Simulation summary

* tetragonal CePd2Si2(100) slab (I4/mmm), thickness t = 8.3 Å: SevenNet-l3i5 (machine-learned potential) surface energy per unit area 1.2 J/m²
* ThPo2Br2 (C2/m), (110) surface, 11.8 Å film: HSEsol (remark: doubtful: it includes the strain energy of another functional's geometry) surface energy per unit area 0.2 J/m²
* Zr2GaN (R3m), (11-20) surface, 8.1 Å film: DFT-HSE06 (remark: doubtful: it includes the strain energy of another functional's geometry) surface energy per unit area 1.9 J/m²
* hexagonal Laves phase MgIr2(10-10) slab, thickness t = 8.9 Å: DFT-r2SCAN surface energy per unit area 1.9 J/m²
* rhombohedral Ga5N2P2Sb(11-20) slab (R3m), thickness t = 5.5 Å: DFT-r2SCAN surface energy per unit area 0.5 J/m²
* rhombohedral Nb3N2(0001) slab (R-3c), thickness t = 10.3 Å: mBEEF (remark: doubtful: it includes the strain energy of another functional's geometry) surface energy per unit area 2.3 J/m²
* cubic Ti4MnSe8(001) slab (F-43m), thickness t = 10.4 Å: PET-OMat-S (machine-learned potential) surface energy per unit area 0.2 J/m²
* VNbO4 (C2/m), (110) surface, 7.3 Å film: DFT-HSE06 surface energy per unit area 0.7 J/m²
* orthorhombic Sr2CdPAs(110) slab (Cmc21), thickness t = 12.6 Å: MS0 (remark: doubtful: it includes the strain energy of another functional's geometry) surface energy per unit area 0.9 J/m²
* tetragonal FeZn2(001) slab (I41/amd), thickness t = 16.3 Å: MACE-MPA-0 (machine-learned potential) surface energy per unit area 1.6 J/m²
* rhombohedral Au4InGa2(10-11) slab (R-3m), thickness t = 7.3 Å: DFT-PBEsol surface energy per unit area 0.7 J/m²
* tetragonal La2Sb(101) slab (P4/nmm), thickness t = 16.4 Å: DFT-r2SCAN surface energy per unit area 1.0 J/m²
* VMoP2 (P-3m1), (10-10) surface, 5.4 Å film: MS1 surface energy per unit area 1.7 J/m²
* Sr5AgO6 (C2/m), (010) surface, 15.8 Å film: DFT-r2SCAN surface energy per unit area 1.1 J/m²
* tetragonal TiPdNiAu(100) slab (I-4m2), thickness t = 11.5 Å: EAM (force field) surface energy per unit area 1.4 J/m²
* orthorhombic LaSe2(100) slab (Immm), thickness t = 6.4 Å: DFT (LDA) (remark: doubtful: it includes the strain energy of another functional's geometry) surface energy per unit area 0.9 J/m²